Simulation summary

Crystal; System; Functional; Remark; Result
4H-carborundum; B_C center, 4H polytype, charge 0, spin 1/2, on the quasi-cubic site of C, about C1 symmetry, nucleus: C with 4 Si at 1.87 to 1.90 Å, 3.15 Å from the atom with the most spin; hybrid DFT (HSE06); -; "principal ¹³C hyperfine value (smallest in size) -0.21 MHz; principal ¹³C hyperfine value (middle in size) -0.62 MHz; principal ¹³C hyperfine value (largest in size) 7.90 MHz; core-polarization part of the isotropic ¹³C hyperfine coupling -2.87 MHz"
amorphous Al2O3 with 7.2 OH per nm²; "reaction [C5H7O2]* + Mo(MeCp)(CO)2(NO) → [C5H7O2]Mo(MeCp)(CO)(NO)* + CO (Mo(MeCp)(CO)2(NO) = dicarbonyl(methylcyclopentadienyl)(nitrosyl)molybdenum) at a full inhibitor layer of acetylacetone (enol) (bound by Hacac + OH* → C5H7O2* + H2O; 3.6 per nm²), 1.11 nm² cell"; HSE06-D3(BJ)//r²SCAN+rVV10; "not checked against measurements; one patch of a glass that a learned potential made; the slab has a lower form"; "reaction energy (from the separated reactants to the adsorbed products) 0.81 eV; reaction energy (from the separated reactants to the separated products) 0.90 eV"
In-Zn-O in the amorphous phase (In:Zn at. ratio 1:1); Zn atom (bonded to 4 O at 1.89 to 1.98 Å), defect-free, quenched sample 2; HSE06 on r²SCAN geometries; "such values missed their lab check; a learned potential made the glass"; quadrupole coupling C_Q of ⁶⁷Zn -16.2 MHz
In-Zn-O in the amorphous phase (In:Zn at. ratio 1:5); "O atom (bonded to 4 Zn; 2.99 Å from the defect) at an O vacancy holding one H (charge +1; as H on metal; the missing O was bonded to 4 Zn; nearest metals Zn at 1.9 Å, Zn at 2.0 Å, Zn at 2.0 Å, Zn at 2.8 Å and Zn at 3.1 Å)"; LAK on r²SCAN geometries; "such values missed their lab check; a learned potential made the glass"; quadrupole coupling C_Q of ¹⁷O 2.24 MHz
non-crystalline InGaZnO₄; "O atom (bonded to 1 In, 1 Ga and 1 Zn; 2.73 Å from the defect) at interstitial H (charge -1; as a hydroxyl; nearest metals Zn at 2.3 Å, Ga at 2.3 Å, Ga at 2.5 Å, Ga at 2.6 Å and Zn at 2.9 Å)"; DFT (r2SCAN); "not checked against measurements; a learned potential made the glass; it may ionize in a larger cell; metals trap two of the electrons, and in HSE06 such forms are almost never as stable as charge +1; without the cell's charged background, about 0.2 eV higher per unit of positive charge; with the core hole its sign may differ"; "initial-state O 1s binding-energy shift (relative to its element's mean in the defect-free film) 0.07 eV; initial-state O 1s binding-energy shift (relative to the same atom without the defect) 0.01 eV"
metathesis reaction InF₃ + AlH₃ → InHF₂ + AlH₂F in the gas phase; -; ωB97M-V//ωB97X-D3(BJ); not checked against measurements; "reaction enthalpy at 298 K -174.1 kJ/mol; Gibbs energy of reaction at 100 °C and 1 bar -180.5 kJ/mol; Gibbs energy of reaction at 200 °C and 1 bar -182.4 kJ/mol; Gibbs energy of reaction at 300 °C and 1 bar -184.4 kJ/mol; Gibbs energy of reaction at 400 °C and 1 bar -186.4 kJ/mol"
β-trisilicon tetranitride; Cr_Si center, neutral, 2 unpaired electrons, 1e20 defects/cm³; r²SCAN + T-matrix and Boltzmann transport; "this method missed its lab check; leaves out scattering by the defect's spin or reorientation; this method makes the pure crystal's conductivity far too high"; "mean phonon-defect scattering rate (2 THz) 0.52 ns⁻¹; mean phonon-defect scattering rate (3 THz) 7.0 ns⁻¹; mean phonon-defect scattering rate (4 THz) 18 ns⁻¹; mean phonon-defect scattering rate (6 THz) 160 ns⁻¹; mean phonon-defect scattering rate (8 THz) 130 ns⁻¹; mean phonon-defect scattering rate (12 THz) 100 ns⁻¹"
the gas-phase dissociative electron attachment e⁻ + InHFCl → InFCl⁻ + H; -; CCSD(T)//ωB97X-D3(BJ); not checked against measurements; thermochemical threshold energy at 0 K -0.39 eV